scandium aluminate perovskite (No. 62), As substituting for O (As_O) (site 1 of 2), 1 in 24
functional: SOGGA11
total magnetic moment per cell: 1 μB
largest atomic spin magnetic moment: 0.295 μB

InZnLaCa, thin (110)-oriented layer, about 8 Å thick, with Ba for the outermost Ca
functional: DFT-HSE06
remark: doubtful
density of electronic states g(E) within roughly 0.2 eV on either side of the Fermi level: 0.468 states/eV per atom

MoY2Ba3O9 (No. 164), neutral Y on the Ba site (Y_Ba) (site 1 of 2), 30-atom cell, from the pure elements
functional: r2SCAN+rVV10
E_f: 1.85 eV

Cu2AgCa2 (No. 15), (100) face, 14.2 Å film
functional: DFT-HSE06
remark: doubtful: it includes the strain energy of another functional's geometry
surface energy: 0.74 J m⁻²

α-tin (No. 227), substitutional Ti impurity (Ti_Sn), 1 in 32
functional: MACE-MPA-0 (machine-learned potential)
substitution energy E_sub: 1.61 eV

AlGa2N2P (No. 186)
functional: WC
density of electronic states g(E) within roughly 0.4 eV on either side of the Fermi level: 0.053 states/eV per atom

NaBGeO4 (No. 82), (100) face, 12.1 Å film
functional: vdW-DF-cx
electron affinity: 4.21 eV

AgHf6Sb2 (No. 189), (10-10) face, 13.3 Å film
functional: HSE12s
WF: 4.01 eV